PET-OMat-S (machine-learned potential) predicts that MoSi2C3 [P3m1] has a c44 of 67.91 GPa, a Poisson's ratio (Voigt–Reuss–Hill average) of 0.301, a longitudinal sound speed in the polycrystalline material of 8.453 km/s, a polycrystalline transverse sound velocity of 4.511 km/s and a Debye temperature from elastic constants of 669.7 K.